crystal  case  functional  remark  result
a free-standing (010) film of 12 cation layers cut from polar orthorhombic (Pca21) HfO2  polar axis c, bare  r2SCAN+rVV10  not checked against measurements  effective coordination number in cation layer 1 (counted from the surface, mean of both faces) 5.4; effective coordination number in cation layer 2 (counted from the surface, mean of both faces) 6.8; effective coordination number in cation layer 3 (counted from the surface, mean of both faces) 6.9; effective coordination number in cation layer 4 (counted from the surface, mean of both faces) 6.8; effective coordination number in cation layer 5 (counted from the surface, mean of both faces) 6.8; effective coordination number in cation layer 6 (counted from the surface, mean of both faces) 6.8
a free-standing (100) film of 6 cation layers cut from monoclinic (P21/c) ZrO2  at -1.5% biaxial strain, bare  r2SCAN+rVV10  not checked against measurements  effective coordination number in cation layer 1 (counted from the surface, mean of both faces) 5.3; effective coordination number in cation layer 2 (counted from the surface, mean of both faces) 6.7; effective coordination number in cation layer 3 (counted from the surface, mean of both faces) 6.8